First-principles data

Compound; Theory; Remark; Reaction threshold energy from thermochemistry at 0 K [eV]
the gas-phase dissociative ionization e⁻ + PO(OMe)2 → P(OMe)2⁺ + O + 2 e⁻; r2SCAN-D4//ωB97X-D3(BJ); not checked against measurements; 12.13
gas-phase dissociative ionization e⁻ + GeCl2(OiPr) → GeCl2⁺ + OiPr + 2 e⁻; PBE0-D3(BJ)//ωB97X-D3(BJ); not checked against measurements; 11.76
the gas-phase dissociative electron attachment e⁻ + SiFCl → SiCl + F⁻; CCSD(T)//ωB97X-D3(BJ); not checked against measurements; 3.00
gas-phase dissociative ionization e⁻ + GaMe2(NMe2) → GaMe(NMe2)⁺ + CH3 + 2 e⁻; ωB97M-V//ωB97X-D3(BJ); not checked against measurements; 9.38